Calculations on the (110) surface of LaNi2SiGe (I4mm) (6.2 Å film) with DFT-PBEsol yield a D(E) averaged from about 0.2 eV below to about 0.2 eV above E$_F$ of 0.648 states/eV per atom.
With WC, we obtain for CdCl2-type nickel dichloride (R$\bar{3}$m) a net magnetization of 0.67 μB per atom.
With DFT-PBEsol, we obtain for the (100) surface of ZrGe (Pnma) (14.2 Å film) a computed band gap of 0.00 eV. In the lab, bulk ZrGe (Pnma) shows a band gap of 0 eV (metallic, no gap).
With SevenNet-l3i5 (machine-learned potential), we obtain for N on the O site ($\mathrm{N_{O}}$) (site 3 of 3) in niobia (Pbam) (sublattice concentration 1/20) a substitutional energy of 4.29 eV.
Calculations on F substituting for O in ThO2 (Fm-3m) (1 in 16) with SevenNet-0 (machine-learned potential) yield a substitutional energy of 0.89 eV.
Calculations on a neutral vacant O site ($\mathrm{Va_{O}}$) (4-fold site) in TiZrHf$_2$O$_8$ (I$\bar{4}$) (relative to the pure elements, supercell of 24 atoms) with DFT-PBEsol yield a defect formation energy of 5.79 eV.
With DFT-PBEsol, we obtain for Mn substituting for Ti in Ti3Al (P63/mmc) (1 in 18) a lattice constant a of 5.658 Å, a cell parameter along the c axis of 4.577 Å, a mean dopant–neighbour distance over the 12 closest atoms of 2.788 Å and a change in cell volume per atom of -1.542 %.
Calculations on LaSO(110) (Cmce) (film thickness 10.9 Å) with DFT-PBE yield a ⟨d$_{NN}$⟩ of 2.231 Å, a film thickness (nucleus to nucleus) of 9.952 Å and a shortest interatomic distance d$_{min}$ of 2.115 Å.
Calculations on NbTi$_2$N$_3$(010) (Immm) (film thickness 6.5 Å) with DFT-PBE yield a ⟨d$_{NN}$⟩ of 2.075 Å, a film thickness (nucleus to nucleus) of 4.520 Å and a shortest interatomic distance d$_{min}$ of 1.992 Å.
Calculations on TiHfN$_2$ (P4/nmm) with PET-OMAD-S (machine-learned potential) (remark: without LO-TO splitting) yield a highest phonon wavenumber at q = 0 (without LO–TO splitting) of 625 1/cm.
Calculations on SnGe2SiO8 (C2) with MACE-MPA-0 (machine-learned potential) yield a Debye characteristic temperature from elastic data of 320.7 K.
With DFT-PBE, we obtain for HfSc$_6$MgO$_{12}$ (C2) a lattice constant a of 11.71 Å, a lattice parameter b of 9.161 Å, a cell parameter along the c axis of 5.802 Å, a density of 3.887 g/cm³, a ⟨d$_{NN}$⟩ of 1.995 Å and a β (conventional cell) of 114.2 degrees.
Calculations on the (010) surface of AgAlSSe (Cc) (4.2 Å film) with DFT-PBE yield an electron affinity of 3.49 eV.
With SCAN, we obtain for a nanosheet of aluminium nitride (P$\bar{6}$m2) (3L) an electron affinity of 2.41 eV. In experiments on AlN (phase not stated), the electron affinity is 1.9 eV (clean surface, approximate).
With DFT-PBEsol, we obtain for Pt9Ga2Sn (P-3m1) a computed band gap of 0.00 eV.
Calculations on NbTa$_2$C$_3$(001) (Immm) (film thickness 9.4 Å) with DFT (r2SCAN) yield a workfunction of 3.96 eV.
Calculations on a (0001)-oriented surface of akimotoite (magnesium metasilicate) (R$\bar{3}$) (film thickness 9.2 Å) with PBE+D3 (remark: doubtful: it includes the strain energy of another functional's geometry) yield a surface formation energy of 1.37 J/m^2.
With HSE06@PBE, we obtain for GeSi$_3$O$_8$ (C2) a computed largest energy gap near the Fermi level of 6.578 eV and a computed E$_{LUMO}$ − E$_{HOMO}$ of 6.578 eV.
With DFT-PBEsol, we obtain for Fe3CoNi4 (Pm) a density of 8.984 g/cm³, a ⟨d$_{NN}$⟩ of 2.436 Å, a lattice constant a of 4.910 Å, a lattice parameter b of 4.032 Å, a cell parameter along the c axis of 4.936 Å and a β (conventional cell) of 119.3 degrees.
Calculations on AlIn$_2$Cu$_3$O$_6$ (C2/m) with DFT (LDA) yield an electron band mass of 0.50 mₑ.
Calculations on the (010) surface of Li2TaNbO6 (Amm2) (13.3 Å film) with MACE-MPA-0 (machine-learned potential) yield a surface formation energy of 0.29 J/m^2.
Calculations on SnSi$_3$ (I$\bar{4}$2d) with DFT-PBEsol yield a density of 4.682 g/cm³, a ⟨d$_{NN}$⟩ of 2.549 Å, a lattice constant a of 7.137 Å, a cell parameter along the c axis of 5.653 Å, a mean Sn–neighbor distance (6 nearest neighbors) of 2.795 Å and a mean Si–neighbor distance (6 nearest neighbors) of 2.666 Å.
Calculations on Al6In2Te2Se3S3 (P3m1) with DFT (LDA) yield a formation energy of -0.61 eV per atom.
With DFT-PBE, we obtain for the (110) surface of TiTaNbC3 (I4mm) (4.4 Å film) a workfunction of 3.42 eV.